Simulation summary

[MS-PBEl] Cs4OI2 in I4/mmm, no. 139: average volume per atom = 52 Å³/atom
[hybrid DFT (HSE06)] KAsF6 in R-3, no. 148, at the lattice parameters of KPF6: calculated energy gap = 8.3 eV
[DFT (PBEsol)] Pb4Si3C in P3m1: bulk modulus = 52 GPa
[DFT (r2SCAN)] Ba3Pd3Zn3GaSi2 in Cm, no. 8: average volume per atom = 24 Å³/atom